Calculated properties

Crystal & Space group & Case & Functional & Remark & Result \\
\hline
Mg$_2$Cu & Fddd, #70 & (100) top surface, current along [010], single crystal with fully diffuse surfaces, with a the shortest axis and c the longest & r2SCAN + a Boltzmann size-effect model & not checked against measurements; its bulk resistivity comes from a calculation that missed its lab check & resistivity at 295 K for a film thickness of 5 nm 21.8 μΩ cm; resistivity at 295 K for a film thickness of 10 nm 14.6 μΩ cm; resistivity at 295 K for a film thickness of 20 nm 10.6 μΩ cm \\
nickeline (nickel monoarsenide) & P6$_3$/mmc, #194 & averaged over orientations, single crystal with fully diffuse surfaces & r2SCAN + a Boltzmann size-effect model & not checked against measurements; its bulk resistivity comes from a calculation that missed its lab check; the lattice has imaginary phonons at 295 K in one or more functionals & resistivity at 295 K for a film thickness of 5 nm 23.1 μΩ cm; resistivity at 295 K for a film thickness of 10 nm 18.8 μΩ cm; resistivity at 295 K for a film thickness of 20 nm 16.7 μΩ cm; resistivity at 295 K for a film thickness of 50 nm 15.4 μΩ cm \\
indium metal & I4/mmm, #139 & (001) top surface, current along [100], single crystal with fully diffuse surfaces & r2SCAN + a Boltzmann size-effect model & - & resistivity at 295 K for a film thickness of 5 nm 18.7 μΩ cm; resistivity at 295 K for a film thickness of 10 nm 14.2 μΩ cm; resistivity at 295 K for a film thickness of 20 nm 11.9 μΩ cm \\
LiAg2Al & Fm-3m & (110) top surface, current in that plane and perpendicular to [1-10], single crystal with fully diffuse surfaces & r2SCAN + a Boltzmann size-effect model & not checked against measurements; its bulk resistivity comes from a calculation that missed its lab check & resistivity at 295 K for a film thickness of 5 nm 10.9 μΩ cm; resistivity at 295 K for a film thickness of 10 nm 8.18 μΩ cm; resistivity at 295 K for a film thickness of 20 nm 6.57 μΩ cm \\